crystal; system; method; remark; log10 of the W(110)/Si₃N₄ uptake rate ratio at 150 °C; log10 of the W(110)/Si₃N₄ uptake rate ratio at 250 °C; log10 of the W(110)/Si₃N₄ uptake rate ratio at 350 °C
bare W(110) versus amorphous Si₃N₄ with surface densities of 4.3 nm⁻² NH₂ and 4.3 nm⁻² NH; "initial uptake of dicarbonyl(methylcyclopentadienyl)(nitrosyl)molybdenum after the inhibitor aniline (100 Pa; a full layer wherever it stays), precursor pressure of 10 Pa"; transition-state theory on r2SCAN+rVV10 (no better than guessing on published processes); "this method missed its lab check on sticking probabilities; first steps on ideal surfaces, not a film's selectivity; one patch of a glass that a learned potential made; the slab has a lower form; this approach missed its lab check on selectivity; uptake on W(110) may be too high"; 11.4; 10.3; 9.5